Computed values

Formula & Space group & Case & Theory & Remark & Result & lab value \\
\hline
orthorhombic Mg2PtPd & Cmmm & - & HSE06 hybrid DFT & - & near-Fermi-level density of states (DOS, window half-width ≈ 0.4 eV) 0.198 states/eV per atom & - \\
PdSnSe4 & C2/m & sheet, 4 layers & HSE06+D3 & - & calculated minimum direct band gap 1.219 eV & - \\
rhombohedral ordered In0.5Al2.5N2As & R3 & boron incorporated on the aluminum sublattice (site 2 of 3), 1 in 10 & r2SCAN meta-GGA & - & calculated widest gap in the density of states around EF 0.748 eV; calculated E_LUMO − E_HOMO 0.748 eV & - \\
monoclinic Cu2ZnSiO4 & C2/m & (010) surface plane, 7.0 Å film & DFT (PBEsol) & - & calculated minimum direct band gap 0.945 eV & - \\
monoclinic Sb3As5Te6 & Pm & - & MACE-MPA-0 (machine-learned potential) & - & E_f -0.03 eV/atom & - \\
tetragonal Cu2TlAlS4 & I-4 & - & r²SCAN+D3(BJ) & doubtful: it includes the strain energy of another functional's geometry & E_f -0.67 eV/atom & - \\
hexagonal KCuTe & P-6m2 & (11-20) surface plane, 11.0 Å film & HISS & - & ionization energy 4.71 eV & - \\
monoclinic ordered In0.2Ga0.8As0.4Sb0.6 & Cm & selenium incorporated on the antimony sublattice (next to 4 Ga), 1 in 9 & MACE-MPA-0 (machine-learned potential) & - & substitution energy E_sub -0.34 eV & - \\
monoclinic Ga2AlB2As5 & Cm & - & SCAN+rVV10 & - & calculated widest gap in the density of states around EF 0.717 eV; calculated E_LUMO − E_HOMO 0.717 eV & - \\
tetragonal Co4PdAl5 & P4/mmm & - & MACE-MPA-0 (machine-learned potential) & - & cell volume per atom 12.1 Å³ per atom & - \\
monoclinic Hf2Mo3Si4 & P21/c & - & HISS & - & near-Fermi-level density of states (DOS, window half-width ≈ 0.4 eV) 0.418 states/eV per atom & - \\
monoclinic ordered PbSn3Se2.5S1.5 & Cm & - & GLLB-SC & - & electron effective mass 0.21 m_0 & - \\
tetragonal MgHfAl2 & P4/mmm & neutral aluminum monovacancy, 32-atom cell, from the pure elements & r2SCAN meta-GGA & doubtful & defect formation energy 1.98 eV & - \\
orthorhombic SrLa5Au6 & Cmmm & (100) surface plane, 7.9 Å film & r²SCAN+SOC & - & near-Fermi-level density of states (DOS, window half-width ≈ 0.2 eV) 0.760 states/eV per atom & - \\
trigonal CsGeO6I & P312 & neutral hydrogen in an interstitial position, 27-atom cell, from the pure elements & HSE06 hybrid DFT & doubtful: it includes the strain energy of another functional's geometry & defect formation energy 0.05 eV & - \\
Ga5PAs2Sb2 & Cm & (010) surface, 4.1 Å film & DFT (PBEsol) & - & surface energy γ 0.52 J/m^2 & - \\
monoclinic ordered CuGaSe0.5Te1.5 & C2 & neutral selenium monovacancy, 32-atom cell, from the pure elements & SG4 & doubtful: it includes the strain energy of another functional's geometry & defect formation energy 2.63 eV & - \\
tetragonal ZrAu2 & I4/mmm & (100) surface plane, 8.9 Å film & r²SCAN+SOC & - & calculated Eg 0.00 eV & - \\
monoclinic ordered Sb2AsTe1.5S0.5 & Cm & - & PET-OMat-S (machine-learned potential) & doubtful: it includes the strain energy of another functional's geometry & mixing enthalpy with respect to C2/m Sb2AsS2 and C2/m Sb2AsTe2 8.722 meV/atom & - \\
cubic NbIr3 & Pm-3m & ruthenium incorporated on the niobium sublattice, 1 in 8 & r²SCAN+rVV10 & - & substitution energy E_sub 3.52 eV & - \\
Ti2Cr2CN3 & R-3m & neutral Cr vacancy, 32-atom cell, from the pure elements & DFT (PBEsol) & doubtful & defect formation energy 1.65 eV & - \\
tetragonal ZrRuPdGa & I-4m2 & - & r2SCAN meta-GGA & - & near-Fermi-level density of states (DOS, window half-width ≈ 0.4 eV) 0.320 states/eV per atom & - \\
orthorhombic SrO3 & Aea2 & - & LAK & - & electron effective mass 1.22 m_0 & - \\
chalcostibite copper antimony disulfide & - & indium incorporated on the antimony sublattice, 1 in 8 & TASK & - & calculated widest gap in the density of states around EF 0.760 eV; calculated E_LUMO − E_HOMO 0.760 eV & CuSbS2 (Pnma): band gap 1.5 eV (direct, p-type) \\